DFT results

According to RPBE//rev-vdW-DF2, the reaction CH3N* → CH2N* + H* on Al-terminated Ni2Al3(10-11) has an E_TS − E_IS, with the adsorbed reactant as initial state of 0.75 eV. According to rev-vdW-DF2, gaseous Fe(C9H14P)(C5H5) (C9H14P has SMILES CC(C)(C)[PH+]=C1C=CC=C1) (from the crystal with space group P212121, 4 formula units per primitive cell) has an electric dipole moment of 1.20 D, a lowest harmonic vibrational frequency of 32 cm⁻¹ and an average Fe–C bond length of 2.034 Å. According to r2SCAN+rVV10, tetragonal P42/nmc ZrO2 co-doped with Y on 6.25% of cation sites and H on 3.12% of anion sites (zero stress, one Zr30Y2O62H2 special quasirandom structure (SQS)) has a volume/cation of 33.74 Å3. According to PBEsol at r2SCAN's lattice, a vacancy on the Si sublattice adjacent to a substitutional N impurity at the C site in 3C-silicon carbide (F-43m) (3C, Q = -1 e, C3v geometry) has an average N–Si bond length over 3 bonds to the defect N of 1.774 Å. According to r2SCAN+rVV10, one Cs atom on free-standing monolayer 1T-ZrS2 with two S vacancies, one in each face and as close as they can be (remark: not checked against measurements; the empty opening is metastable) has a through-sheet diffusion barrier from where the atom lands of 2.87 eV. According to DFT (r2SCAN), a vacancy on the O sublattice adjacent to a substitutional Al impurity at the Y site in bixbyite yttrium(III) oxide (charge +2, C1 symmetry, local vibrational mode: the highest of 3) (remark: the structure may be metastable in r2SCAN) has a vibration angle of the defect's Al atom from a ⟨110⟩ direction of 18 deg. At the r2SCAN with HSE06 band edges level, a substitutional Pb impurity at the Zn site in zincblende zinc(II) selenide (each chemical potential set to the energy per atom of the pure element) (remark: not checked against measurements) shows an E_form (E_F at midgap) of 1.86 eV and a favoured charge state with the Fermi energy at the middle of the band gap of 0.00 e. At the HSE06 on r2SCAN geometries level, an O atom (bonded to 4 Zn; 3.76 Å from the defect) at an O vacancy holding one H (charge +1; as H on metal; the missing O was bonded to 1 Ga and 2 Zn; nearest metals Ga at 1.8 Å, Zn at 1.9 Å, Zn at 2.4 Å, Zn at 3.3 Å and Zn at 3.4 Å) in amorphous oxide of Ga and Zn in the atomic ratio 1:2 (remark: such values missed their lab check; a learned potential made the glass) shows a ¹⁷O NMR quadrupolar coupling parameter C_Q of 4.34 MHz. According to LAK on r2SCAN geometries, anatase TiO2:Si (I41/amd) with Si_Ti on 6.25% of Ti sites, 1.8×10²¹ cm⁻³ (periodic dopants in charge state q = 0, undoped lattice parameters from r2SCAN, w/o SOC) (remark: not checked against measurements) has a zone-folding-corrected conduction-band group velocity relative to the undoped band's, at the Fermi level that one electron per dopant would give of 0.96, a fraction of spectral weight remaining in the unfolded conduction band at the one-electron-per-dopant filling level of 91 %, a Si-derived fraction of the conduction band (CB) at the nominal Fermi level for one electron per impurity of 0.0 % and a site-projected conduction-band weight (replaced atom, before doping, at the level reached with one electron per dopant) of 6.0 %. At the DFT (r2SCAN) level, an O vacancy near the interface of amorphous HfO2 on amorphous SiO2 (model 2) (1.8 Å into the amorphous HfO2 from interface 1, total charge 0, reaction: among the atoms of the O vacancy + H2, a step that breaks Hf-O, Hf-O, Hf-H, Hf-H, Hf-O and Hf-O and forms Hf-H, Hf-H, Hf-O and Hf-H) (remark: one path at one site in one model; not checked against measurements) shows a relative energy of the initial state (zero: separated neutral site and H2 gas molecule) of -1.02 eV and an energy of the reaction-path end point relative to the neutral site and H2 at infinite separation of -1.77 eV. According to DFT (r2SCAN), a substitutional Mg impurity at the Si site adjacent to a substitutional B impurity at the Si site in α-quartz silicon dioxide (P3221) (charge-state-specific ground-state geometry) (remark: not checked against measurements) has a (0/-1) level relative to the valence band maximum of 2.35 eV, a pressure coefficient of the energy separation from the VBM up to the (0/-1) level of 105 meV/GPa and a d(E_C − E_T)/dp, 0/-1 level of -12 meV/GPa. According to DFT (r2SCAN), a substitutional La impurity at the Zr site in monoclinic zirconium oxide (P21/c) (spin state with total moment 2 μB for defect charge +1 and 1 μB for defect charge 0) (remark: the same atoms are lower as another defect; one charge would lose its carrier to a band; the host also self-traps holes; from an extrapolated curve; such barriers missed their lab check, and real ones can be far lower) has a classical barrier to hole trapping by the defect in charge state 0, from configuration-coordinate curves of 0.24 eV and a nonradiative hole capture barrier in the Marcus approximation, charge state 0 before capture of 0.27 eV.